Simulation summary

Q: What does r2SCAN with HSE06 band edges give for a PtPb₄ contact to O-terminated diamond(001) (remark: this method failed its lab check)?
A: The n-type Schottky barrier is 3.03 eV and the p-type Schottky barrier is 2.27 eV.

Q: What does r2SCAN+rVV10 with HSE06 band edges give for NbPd₃(112)/InGaN₂(010) [wurtzite (10-10)] (remark: this method failed a lab check: a barrier's change between two metals on one substrate)?
A: The n-type Schottky barrier is -0.23 eV and the p-type Schottky barrier is 1.83 eV.

Task: estimate the r2SCAN with HSE06 band edges result for a HfSi₂ contact to GaP(110) (remark: this method failed a lab check: a barrier's change between two contacts on one III–V crystal; this method failed a lab check: a barrier's change between two nitrides or other such compounds on Si or Ge).
Answer: n-type Schottky barrier 1.06 eV and p-type Schottky barrier 1.18 eV

Q: What does r2SCAN+rVV10 with HSE06 band edges give for HfB₁₂(111)/BeO(10-10) (remark: this method failed a lab check: a barrier's change between two metals on one substrate)?
A: The n-type Schottky barrier is 4.72 eV and the p-type Schottky barrier is 4.88 eV.

Q: What does r2SCAN with HSE06 band edges give for a CoSi₂ contact to InAlP₂(110) (remark: this method failed a lab check: a barrier's change between two contacts on one III–V crystal; this method failed a lab check: a barrier's change between two nitrides or other such compounds on Si or Ge)?
A: The n-type Schottky barrier is 1.36 eV and the p-type Schottky barrier is 0.87 eV.

Q: What does r2SCAN+rVV10 with HSE06 band edges give for MnAl(001)/BaAgP(10-10) (remark: this method failed a lab check: a barrier's change between two metals on one substrate)?
A: The n-type Schottky barrier is 0.38 eV and the p-type Schottky barrier is 0.36 eV.

Q: What does r2SCAN+rVV10 with HSE06 band edges give for the NbS₂/1L MoSi₂N₄ contact (remark: this method failed a lab check: a barrier's change between two contacts, against spectra)?
A: The n-type Schottky barrier is 1.973 eV and the p-type Schottky barrier is 0.404 eV.

Q: What does r2SCAN with HSE06 band edges give for a Rh₂Si contact to Si(001), with interfacial Cl (remark: this method failed its lab check)?
A: The n-type Schottky barrier is 0.67 eV and the p-type Schottky barrier is 0.45 eV.

Q: What does r2SCAN+rVV10 with HSE06 band edges give for Nb(110)/Cu₃AsS₄(010) (remark: this method failed a lab check: a barrier's change between two metals on one substrate)?
A: The n-type Schottky barrier is 0.46 eV and the p-type Schottky barrier is 0.51 eV.

Q: What does r2SCAN with HSE06 band edges give for a TiNi contact to Si(110) (remark: this method failed its lab check)?
A: The n-type Schottky barrier is 0.44 eV and the p-type Schottky barrier is 0.68 eV.

Task: estimate the r2SCAN with HSE06 band edges result for a ZrAl₃ contact to Ga₂AsSb(110) (remark: this method failed its lab check).
Answer: n-type Schottky barrier 0.14 eV and p-type Schottky barrier 0.27 eV

Task: estimate the r2SCAN+rVV10 with HSE06 band edges result for a film of Co(0001) on NaTaO₃(120).
Answer: n-type Schottky barrier 0.40 eV

Q: What does r2SCAN+rVV10 with HSE06 band edges give for Fd-3m LaMg2(111) on R-3m B6O(0001) (remark: this method failed a lab check: a barrier's change between two metals on one substrate)?
A: The n-type Schottky barrier is 0.07 eV and the p-type Schottky barrier is 2.74 eV.

Q: What does r2SCAN with HSE06 band edges give for a TaV₂ contact to 6H-SiC(000-1) (remark: this method failed its lab check)?
A: The n-type Schottky barrier is 1.55 eV and the p-type Schottky barrier is 1.35 eV.

Q: What does r2SCAN+rVV10 with HSE06 band edges give for CuAl₂(101)/MoO₃(100) (remark: this method failed a lab check: a barrier's change between two metals on one substrate)?
A: The n-type Schottky barrier is 0.20 eV and the p-type Schottky barrier is 3.01 eV.

Q: What does r2SCAN+rVV10 with HSE06 band edges give for Bi(01-12)/Mg₂Sn(110) (remark: this method failed a lab check: a barrier's change between two metals on one substrate)?
A: The n-type Schottky barrier is 0.02 eV and the p-type Schottky barrier is 0.02 eV.